DFT results

Crystal, System, Theory, Remark, Result
Y-doped wurtzite Zn₀.₆₇Mg₀.₃₃O with Y on 4.17% of cation sites and charge-compensating vacancies on 2.08% of cation sites, "no applied stress, one quasirandom Zn₂₉Mg₁₆Y₂O₄₈ supercell, lowest-energy route found for polarity inversion of 48 f.u., path unconstrained", r²SCAN+rVV10, not checked against measurements, barrier height for polarization switching 25.3 meV per formula unit
wurtzite Al₀.₇₅Sc₀.₂₅N with 8.33% Y on the cation sublattice, "(0001) film, +1% biaxial strain, Al₃₂Sc₁₂Y₄N₄₈ SQS cell, homogeneous polarization switching via the h-BN-like structure", HSE06 on r²SCAN+rVV10 geometries, not checked against measurements, barrier height for polarization switching 210.6 meV per formula unit
"Sn-doped, O-deficient polar orthorhombic Pca2_1 HfO₂ with Sn on 3.12% of cation sites and uncompensated vacancies on 3.12% of O sites", "cell relaxed to zero stress, single Hf₃₁SnO₆₂ SQS, all units switched together via the tetragonal structure", r²SCAN+rVV10, not checked against measurements, barrier height for polarization switching 52.9 meV per formula unit; end-point energy difference of the switching path (final minus initial) at fixed dopant arrangement 0.1 meV per formula unit; half of the polarisation reversal 2P_s along the c-axis 50.2 μC cm⁻²
wurtzite GaN co-doped with Sr (25% of cation sites) and Sn (25% of cation sites), "zero external stress, single Ga₂₄Sr₁₂Sn₁₂N₄₈ SQS cell, concerted ferroelectric switching via layered hexagonal geometry", LDA, "not checked against measurements; a structure has almost no gap, so the k-mesh may be too coarse; an electronic state is unsure", barrier height for polarization switching 263.3 meV per formula unit; end-point energy difference of the switching path (final minus initial) at fixed dopant arrangement -5.8 meV per formula unit
Pca2₁ ZrO₂ with 6.25% Si on the cation sites, "(111)-oriented film at +1% epitaxial strain, biaxial, one Zr₃₀Si₂O₆₄ special quasirandom structure, uniform switching in which polar layers become spacers and vice versa", LDA, not checked against measurements; the polar phase is strongly distorted, barrier height for polarization switching 13.8 meV per formula unit; end-point energy difference of the switching path (final minus initial) at fixed dopant arrangement 0.0 meV per formula unit; half of the polarisation reversal 2P_s along the c-axis 42.0 μC cm⁻²
wurtzite GaN with Nd on 4.17% of the cation sites, "stress-free, one quasi-random Ga46Nd2N48 cell, lowest unconstrained path found for polarization reversal in 48 formula units", r²SCAN+rVV10, not checked against measurements, barrier height for polarization switching 109.9 meV per formula unit
Pca2_1 ZrO₂:Al with 6.25% Al on the cation sublattice and 1.56% compensating plus 3.12% uncompensated V_O on the O sublattice, "fully relaxed, one Zr₃₀Al₂O₆₁ SQS, uniform shift-across (SA) switching path through Pbcm, O passing through the cation planes", r²SCAN+rVV10, not checked against measurements, barrier height for polarization switching 139.1 meV per formula unit; end-point energy difference of the switching path (final minus initial) at fixed dopant arrangement 57.7 meV per formula unit; half of the polarisation reversal 2P_s along the c-axis 71.0 μC cm⁻²
"GaN (wurtzite, P6_3mc)", "(0001) film, in-plane biaxial strain -1%, best (lowest) unconstrained path found for reversing P in 48 f.u.", r2SCAN, not checked against measurements, barrier height for polarization switching 127.6 meV per formula unit
polar orthorhombic (Pca21) ZrO2 with Ca on 3.12% of the cation sites and compensating vacancies on 1.56% of the O sites, "(111) film at +1% biaxial strain, one quasi-random Zr31CaO63 cell, uniform polarization reversal through the tetragonal structure", PBEsol, not checked against measurements, barrier height for polarization switching 25.4 meV per formula unit; end-point energy difference of the switching path (final minus initial) at fixed dopant arrangement 10.1 meV per formula unit; half of the polarisation reversal 2P_s along the c-axis 47.0 μC cm⁻²
wurtzite GaN with Sc on 50% of the cation sites, "stress-free, one quasi-random Ga24Sc24N48 cell, lowest unconstrained path found for polarization reversal in 48 formula units", r²SCAN+rVV10, not checked against measurements, barrier height for polarization switching 53.7 meV per formula unit
polar Pca2₁ HfO₂ containing Ba on 3.12% of cation sites together with compensating O-site vacancies on 1.56% of O sites, "+3% biaxially strained (001) film, disorder represented by a single Hf₃₁BaO₆₃ SQS, concerted polarization flip via Pbcm as the oxygens pass between cations from one side of their plane to the other", PBEsol, not checked against measurements, barrier height for polarization switching 169.1 meV per formula unit; end-point energy difference of the switching path (final minus initial) at fixed dopant arrangement 0.0 meV per formula unit; half of the polarisation reversal 2P_s along the c-axis 72.6 μC cm⁻²
wurtzite AlN co-doped with Ca (16.7% of cation sites) and Si (16.7% of cation sites), "no applied stress, one quasirandom Al₃₂Ca₈Si₈N₄₈ supercell, lowest-energy route found for polarity inversion of 48 f.u., path unconstrained", r²SCAN+rVV10, not checked against measurements, barrier height for polarization switching 65.2 meV per formula unit
polar Pca2₁ Hf₀.₅Zr₀.₅O₂ containing Bi on 12.5% of cation sites together with compensating O-site vacancies on 3.12% of O sites, "cell relaxed to zero stress, single Hf₁₄Zr₁₄Bi₄O₆₂ SQS, all units switched together via the tetragonal structure", r2SCAN, not checked against measurements, barrier height for polarization switching 55.4 meV per formula unit; end-point energy difference of the switching path (final minus initial) at fixed dopant arrangement 32.0 meV per formula unit; half of the polarisation reversal 2P_s along the c-axis 38.4 μC cm⁻²
wurtzite GaN with 16.7% La on the cation sublattice, "(0001) film, -2% biaxial strain, Ga₄₀La₈N₄₈ SQS cell, homogeneous polarization switching via the h-BN-like structure", LDA, not checked against measurements, barrier height for polarization switching 473.8 meV per formula unit; end-point energy difference of the switching path (final minus initial) at fixed dopant arrangement 11.6 meV per formula unit; half of the polarisation reversal 2P_s along the c-axis 131.4 μC cm⁻²
wurtzite Al₀.₈₃Sc₀.₁₇N with 12.5% In on the cation sublattice, "no applied stress, one quasirandom Al₃₄Sc₈In₆N₄₈ supercell, lowest-energy route found for polarity inversion of 48 f.u., path unconstrained", r²SCAN+rVV10, not checked against measurements, barrier height for polarization switching 76.0 meV per formula unit
polar orthorhombic (Pca21) HfO2 with Mg on 3.12% of the cation sites and compensating vacancies on 1.56% of the O sites, "(001) film at 0% biaxial strain, one quasi-random Hf31MgO63 cell, uniform polarization reversal with oxygen crossing the cation planes, through Pbcm", LDA, not checked against measurements, barrier height for polarization switching 161.1 meV per formula unit; end-point energy difference of the switching path (final minus initial) at fixed dopant arrangement -0.1 meV per formula unit; half of the polarisation reversal 2P_s along the c-axis 66.3 μC cm⁻²
wurtzite GaN with 29.2% Sc on the cation sublattice, "no applied stress, one quasirandom Ga₃₄Sc₁₄N₄₈ supercell, lowest-energy route found for polarity inversion of 48 f.u., path unconstrained", r²SCAN+rVV10, not checked against measurements, barrier height for polarization switching 88.3 meV per formula unit
wurtzite Al0.75Sc0.25N with Ga on 8.33% of the cation sites, "(0001) film at -2% biaxial strain, one quasi-random Al32Sc12Ga4N48 cell, lowest unconstrained path found for polarization reversal in 48 formula units", HSE06 on r²SCAN+rVV10 geometries, not checked against measurements, barrier height for polarization switching 79.8 meV per formula unit
ZrO₂ (Pca2₁), "coherent (nucleation-free) switching via the tetragonal phase, (001) film, 0% biaxial strain", r²SCAN+rVV10, not checked against measurements, barrier height for polarization switching 44.1 meV per formula unit; half of the polarisation reversal 2P_s along the c-axis 53.7 μC cm⁻²
polar orthorhombic (Pca21) Hf0.5Zr0.5O2 with Y on 6.25% of the cation sites and compensating vacancies on 1.56% of the O sites, "(111) film at -3% biaxial strain, one quasi-random Hf15Zr15Y2O63 cell, uniform polarization reversal with the polar and spacer layers swapping roles", PBEsol, not checked against measurements, barrier height for polarization switching 34.5 meV per formula unit; end-point energy difference of the switching path (final minus initial) at fixed dopant arrangement 21.3 meV per formula unit; half of the polarisation reversal 2P_s along the c-axis 53.7 μC cm⁻²
polar orthorhombic (Pca21) ZrO2 with Mo on 12.5% of the cation sites and compensating vacancies on 6.25% of the cation sites, "stress-free, one quasi-random Zr26Mo4O64 cell, uniform polarization reversal with oxygen crossing the cation planes, through Pbcm", HSE06 on r²SCAN+rVV10 geometries, not checked against measurements, barrier height for polarization switching 175.2 meV per formula unit
Pca2₁ Hf₀.₅Zr₀.₅O₂ with 9.38% Ti on the cation sites, "no applied stress, one quasirandom Zr₁₅Hf₁₄Ti₃O₆₄ supercell, lowest-energy route found for polarity inversion of 32 f.u., path unconstrained", HSE06 on r²SCAN+rVV10 geometries, not checked against measurements; may be too low; the saddle is unconfirmed, barrier height for polarization switching 25.7 meV per formula unit
polar orthorhombic ZrO₂ (space group Pca2_1) with 6.25% of the cations replaced by Y and 6.25% by Ta, "(001) film, -2% biaxial strain, one Zr₂₈Y₂Ta₂O₆₄ SQS, lowest-barrier unconstrained switching path found, 32 f.u.", HSE06 on r²SCAN+rVV10 geometries, not checked against measurements, barrier height for polarization switching 35.1 meV per formula unit
polar Pca2₁ ZrO₂ containing Sr on 3.12% of cation sites together with compensating O-site vacancies on 1.56% of O sites, "+3% biaxially strained (001) film, disorder represented by a single Zr₃₁SrO₆₃ SQS, concerted polarization flip via Pbcm as the oxygens pass between cations from one side of their plane to the other", r²SCAN+rVV10, not checked against measurements, barrier height for polarization switching 141.9 meV per formula unit; end-point energy difference of the switching path (final minus initial) at fixed dopant arrangement 0.0 meV per formula unit; half of the polarisation reversal 2P_s along the c-axis 71.4 μC cm⁻²